DFT results

compound	case	theory	remark	Bader charge of Ru (ground state) [e]	Bader charge of Ru (with the core hole, counting its charge) [e]
(2×2)-O/Ru(0001) (0.25 ML, hcp hollow)	surface Ru atom (bonded to 9 Ru, and to Cl of the adsorbate; 1.2 Å below the adsorbate-free surface's top heavy atom) beside intact adsorbed HCl, coverage 0.99 per nm²	r²SCAN on r²SCAN+rVV10 geometries	at best metastable, as a reacted form is lower	0.07	-0.22